DFT results

Calculations on FeAl2N3 (I-4m2) with r2SCAN yield a shear modulus of 106 GPa and a tensile modulus of 269 GPa.
With r2SCAN, we obtain for antifluorite Na₂O a shear modulus of 35 GPa and a tensile modulus of 85 GPa.
Calculations on Sc₁₂C₅S₇ (#162) with r2SCAN yield a shear modulus of 93 GPa and a tensile modulus of 224 GPa.
Calculations on Sn₆SbAs₇ (#148) with r2SCAN yield a shear modulus of 41 GPa and a tensile modulus of 104 GPa.
Calculations on Na4Pd2O (Pmma) with r2SCAN yield a shear modulus of 14 GPa and a tensile modulus of 37 GPa.
Calculations on LiRu9Pd2 (P-6m2) with r2SCAN yield a shear modulus of 107 GPa and a tensile modulus of 278 GPa.
With r2SCAN, we obtain for TaNbCo₆ (#225) a shear modulus of 88 GPa and a tensile modulus of 236 GPa.
Calculations on (NO)(PF₆) (#205) with r2SCAN+rVV10 yield a shear modulus of 12 GPa and a tensile modulus of 33 GPa.
With r2SCAN, we obtain for RbB₂PO₆ (#122) a shear modulus of 66 GPa and a tensile modulus of 157 GPa.
Calculations on BaCe₂O₂Te₂ (#139) with r2SCAN yield a shear modulus of 29 GPa and a tensile modulus of 75 GPa.
Calculations on Ti₂V₄C₅ (#12) with r2SCAN yield a shear modulus of 177 GPa and a tensile modulus of 426 GPa.
Calculations on AgGeSbSe₃ (#14) with r2SCAN yield a shear modulus of 10 GPa and a tensile modulus of 25 GPa.